DFT results

Vacancy-mediated migration of Sn in rhodium aluminide (space group Pm3̄m) (starting from Sn on Rh's site and a vacancy of Rh, whose lowest pair has Sn moved to Al's site) was studied in r2SCAN (remark: not checked against measurements; may not be converged with the cell's size; the host rearranges differently round the pair and the lone vacancy), where its solute-vacancy binding energy (positive if they attract) equals 0.63 eV.

Within optB86b-vdW on r2SCAN geometries, vacancy-mediated migration of Ta in niobium diboride (space group P6/mmm) (on Nb's site, paired with a vacancy of Nb) (remark: not checked against measurements) is found to have a solute-vacancy binding energy (positive if they attract) of 0.06 eV.

Vacancy-mediated migration of Rh in nickel disilicide (space group Fm3̄m) (on Ni's site, paired with a vacancy of Ni) was studied in PBEsol on r2SCAN geometries (remark: not checked against measurements), where its solute-vacancy binding energy (positive if they attract) equals 0.01 eV.

Within PBEsol on r2SCAN geometries, vacancy-mediated migration of Si in niobium monocarbide (space group Fm3̄m) (on C's site, paired with a vacancy of C) (remark: not checked against measurements; the ideal crystal is unstable in this method) is found to have a solute-vacancy binding energy (positive if they attract) of -0.03 eV.

Within RPBE on r2SCAN geometries, vacancy-mediated migration of Y in tungsten disilicide (space group I4/mmm) (on W's site, paired with a vacancy of W) (remark: not checked against measurements; may not be converged with the cell's size) is found to have a solute-vacancy binding energy (positive if they attract) of 0.25 eV.

Within r2SCAN, vacancy-mediated migration of Mg in molybdenum disilicide (space group I4/mmm) (on Si's site, paired with a vacancy of Si) (remark: not checked against measurements; may not be converged with the cell's size) is found to have a solute-vacancy binding energy (positive if they attract) of -0.25 eV.

Mg migration by the vacancy mechanism in HfB2 (space group P6/mmm) (on Hf's site, paired with a vacancy of Hf) was studied in PBEsol on r2SCAN geometries (remark: not checked against measurements; may not be converged with the cell's size), where its solute-vacancy binding energy (positive if they attract) equals -0.37 eV.

Within RPBE on r2SCAN geometries, vacancy-mediated migration of La in nickel monosilicide (space group Pnma) (on Si's site, paired with a vacancy of Si, axes b < a < c) (remark: not checked against measurements; may not be converged with the cell's size; the host rearranges differently round the pair and the lone vacancy) is found to have a solute-vacancy binding energy (positive if they attract) of 1.87 eV.

Within r2SCAN, vacancy-mediated migration of Y in tungsten carbide (space group P6̄m2) (on W's site, paired with a vacancy of W) (remark: not checked against measurements; may not be converged with the cell's size) is found to have a solute-vacancy binding energy (positive if they attract) of 1.48 eV.

Vacancy-mediated migration of Os in zirconium nitride (space group Fm3̄m) (on Zr's site, paired with a vacancy of Zr) was studied in r2SCAN (remark: not checked against measurements; a structure wasn't relaxed in its final electronic state), where its solute-vacancy binding energy (positive if they attract) equals 0.36 eV.

Vacancy-mediated migration of Au in Ti₂AlN (space group P6₃/mmc) (on Al's site, paired with a vacancy of Al) was studied in optB86b-vdW on r2SCAN geometries (remark: not checked against measurements), where its solute-vacancy binding energy (positive if they attract) equals 0.03 eV.

Within PBEsol on r2SCAN geometries, vacancy-mediated migration of Ti in zirconium disilicide (space group Cmcm) (on Zr's site, paired with a vacancy of Zr, axes c < a < b) (remark: not checked against measurements) is found to have a solute-vacancy binding energy (positive if they attract) of 0.16 eV.

Within optB86b-vdW on r2SCAN geometries, vacancy-mediated migration of Fe in hafnium nitride (space group Fm3̄m) (on N's site, paired with a vacancy of N) (remark: not checked against measurements) is found to have a solute-vacancy binding energy (positive if they attract) of 0.07 eV.

Within r2SCAN, Os migration by the vacancy mechanism in TaC (space group Fm-3m) (on Ta's site, paired with a vacancy of Ta) (remark: not checked against measurements) is found to have a solute-vacancy binding energy (positive if they attract) of 0.32 eV.

Silver diffusing by the vacancy mechanism in TiTaN2 (space group I41/amd) (ordered alloy, substitutional on the N site, paired with a N vacancy) was studied in r2SCAN (remark: not checked against measurements), where its solute-vacancy binding energy (positive if they attract) equals 0.24 eV.

Within r2SCAN, vacancy-mediated migration of Ir in trimolybdenum silicide (space group Pm3̄n) (on Mo's site, paired with a vacancy of Mo) (remark: not checked against measurements) is found to have a solute-vacancy binding energy (positive if they attract) of 0.84 eV.

Within optB86b-vdW on r2SCAN geometries, vacancy-mediated migration of Sc in OsAl (space group Pm3̄m) (starting from Sc on Os's site and a vacancy of Os, whose lowest pair has Sc moved to Al's site) (remark: not checked against measurements; the host rearranges differently round the pair and the lone vacancy) is found to have a solute-vacancy binding energy (positive if they attract) of 0.16 eV.